Calculated properties

Crystal & Space group & Case & Theory & Result \\
\hline
CaP3 (calcium triphosphide) & No. 12 & (110) face, 10.6 Å thick film & DFT-PBEsol & N(E) within ~0.2 eV of EF 0.409 states/eV per atom \\
Mg5LaAg4 & No. 123 & - & DFT-r2SCAN & N(E) within ~0.2 eV of EF 0.468 states/eV per atom \\
NbPtCu & - & (11-20) surface slab, roughly 9 Å in thickness, outermost Cu sites occupied by Ni & DFT (LDA) & N(E) within ~0.2 eV of EF 0.896 states/eV per atom \\
Pt2Ni5 & I4/mmm & (001) surface, 12.0 Å film & DFT (LDA) & N(E) within ~0.2 eV of EF 1.736 states/eV per atom; near-EF spin polarization -57.92 %; largest local magnetic moment (spin contribution) 0.668 μB \\
Zr3NbGa2C2 & P3m1 & (11-20) surface, 6.5 Å film & r²SCAN+D3(BJ)+SOC & N(E) within ~0.2 eV of EF 0.587 states/eV per atom \\
MoNi4 & I4/m & (100) surface, 11.3 Å film & DFT (LDA) & N(E) within ~0.2 eV of EF 0.966 states/eV per atom \\
FeCo2Pt (110) & No. 99 & 7.4 Å thick film & optB86b-vdW & N(E) within ~0.2 eV of EF 1.106 states/eV per atom; near-EF spin polarization -57.12 %; largest local magnetic moment (spin contribution) 2.891 μB \\
YRh3P (100) & No. 107 & 3.9 Å thick film & DFT-PBEsol & N(E) within ~0.2 eV of EF 0.595 states/eV per atom \\
Ir3Co4 (11-20) & No. 160 & 3.9 Å thick film & DFT-PBEsol & N(E) within ~0.2 eV of EF 1.490 states/eV per atom; near-EF spin polarization -34.15 %; largest local magnetic moment (spin contribution) 1.926 μB \\
BaMnP (100) & No. 129 & 7.5 Å thick film & DFT-HSE06 & N(E) within ~0.2 eV of EF 0.344 states/eV per atom; near-EF spin polarization -39.26 %; largest local magnetic moment (spin contribution) 3.308 μB \\
VCo4Ga3 & - & (100) surface slab, film thickness ~8 Å, {110}-oriented with respect to the parent cubic axes, Ir in place of the outermost Co & DFT-PBEsol & N(E) within ~0.2 eV of EF 0.526 states/eV per atom \\
Ta4Al5 (110) & No. 139 & 12.5 Å thick film & DFT-PBEsol & N(E) within ~0.2 eV of EF 0.519 states/eV per atom \\
RuRh3 & P63/mmc & - & SG4 & N(E) within ~0.2 eV of EF 1.366 states/eV per atom \\
La3Ni3Ge2 (001) & No. 63 & 7.9 Å thick film & DFT-HSE06 & N(E) within ~0.2 eV of EF 0.562 states/eV per atom \\
ScZr8 (10-10) & No. 191 & 22.3 Å thick film & DFT-PBEsol & N(E) within ~0.2 eV of EF 1.005 states/eV per atom \\
SrCa2Zn3 & No. 123 & - & mTASK & N(E) within ~0.2 eV of EF 0.615 states/eV per atom \\
Sc2FeIn & P4/mmm & (110) surface, 4.5 Å film & DFT (LDA) & N(E) within ~0.2 eV of EF 0.954 states/eV per atom \\
HfZrCN (11-20) & No. 156 & 4.8 Å thick film & DFT-HSE06 & N(E) within ~0.2 eV of EF 0.435 states/eV per atom \\
HfCu4Zn4 (100) & No. 139 & 16.8 Å thick film & DFT-PBEsol & N(E) within ~0.2 eV of EF 0.373 states/eV per atom \\
TaNbGe & Pnma & (001) surface, 16.9 Å film & HSE03 & N(E) within ~0.2 eV of EF 0.409 states/eV per atom \\
Y3CuGa2Al3 (10-10) & No. 189 & 17.9 Å thick film & vdW-DF2 & N(E) within ~0.2 eV of EF 0.433 states/eV per atom \\
YTi2Rh2 & No. 139 & - & DFT-PBEsol & N(E) within ~0.2 eV of EF 0.982 states/eV per atom; G_VRH 31.53 GPa; E_VRH 87.84 GPa; C11 166.8 GPa; C12 126.9 GPa; C13 115.5 GPa \\
MgZr2 (10-11) & No. 12 & 8.2 Å thick film & DFT (LDA) & N(E) within ~0.2 eV of EF 1.279 states/eV per atom \\
Rh2In2Sn (100) & No. 127 & 3.5 Å thick film & DFT-r2SCAN & N(E) within ~0.2 eV of EF 0.728 states/eV per atom \\